MgSiO₃ glass, reaction Mg-O + HCl → Mg-Cl + H-O of one molecule with one Mg-O bond, at one 3.71 Å bond picked for a low transition state, with the attacked Mg bonded to 5 O, and the leaving O to 2 Si and 1 Mg at angles of 66°, 116° and 143° to the bond, before the molecule comes | r²SCAN+rVV10 (remark: a learned potential made the glass) | attacked-Mg Bader charge: 1.71 e | QTAIM charge of the leaving O atom: -1.68 e